First-principles data

Within HSE06, Y6P3TeSe2 [C2/m] is found to have a formation energy of -1.94 eV per atom.

MgHg3Te4 [P-43m] was studied in LDA, where its formation energy equals -0.28 eV per atom.

TeAsF [P3m1] was studied in r2SCAN (remark: doubtful: it includes the strain energy of another functional's geometry), where its formation energy equals -0.84 eV per atom.

ZrTi3Ag2Cu2 [I4mm] was studied in PBEsol, where its formation energy equals -0.09 eV per atom.

Within HSE06, V7Re [I4/mmm] is found to have a formation energy of -0.18 eV per atom.

Within PBEsol, Ni2Ag3 [R-3m] is found to have a formation energy of 0.23 eV per atom.

Within PBEsol, BaMgPF [P4/nmm] is found to have a formation energy of -2.09 eV per atom.

CrCu3 [Fm-3m] was studied in HSE06 (remark: not the ground state), where its formation energy equals 0.15 eV per atom.

Within SevenNet-l3i5 (machine-learned potential), AgCuBr6 [P312] (remark: doubtful: it relaxed to a cell whose proportions differ from the given one's by over 8%) is found to have a formation energy of -0.14 eV per atom.

MgLi2SbS4 [I-42m] was studied in PBEsol, where its formation energy equals -0.87 eV per atom.

Within PBEsol, BaMg2AsBi [P3m1] is found to have a formation energy of -0.77 eV per atom.

Na2SiSeO6 [R3] was studied in RPA@r2SCAN, where its formation energy equals -1.83 eV per atom.

TiPdZnIn [F-43m] was studied in r2SCAN+D3(BJ)-ATM+SOC, where its formation energy equals -0.38 eV per atom.

Cs2Na2Mg4Sb3As [I4mm] was studied in PBEsol, where its formation energy equals -0.55 eV per atom.

Ga4AlAs3N2 [C2] was studied in rev-vdW-DF2 (remark: doubtful: it includes the strain energy of another functional's geometry), where its formation energy equals -0.37 eV per atom.

NaLa2TlTe4 [P2/m] was studied in vdW-DF3-opt2, where its formation energy equals -1.28 eV per atom.

FeCoB [Ima2] was studied in r2SCAN, where its formation energy equals -0.25 eV per atom.

Pd5Ge [C2/m] was studied in HSE06, where its formation energy equals -0.42 eV per atom.

LaNiP [I4_1md] was studied in MACE-MPA-0 (machine-learned potential), where its formation energy equals -1.19 eV per atom.

Sn2HfGeP4 [Cm] was studied in PET-MAD-S 1.6 (machine-learned potential), where its formation energy equals -0.07 eV per atom.

Within r2SCAN, Al6N2P3As [P3m1] is found to have a formation energy of -0.68 eV per atom.

Within SevenNet-0 (machine-learned potential), Ag2ZnGeSe2Te2 [C2] is found to have a formation energy of -0.27 eV per atom.

Within r2SCAN+D3(BJ)-ATM, Na2H2ClF3 [Pm] is found to have a formation energy of -2.12 eV per atom.

Within PBEsol, KAlTe2 [I4/mcm] is found to have a formation energy of -0.76 eV per atom.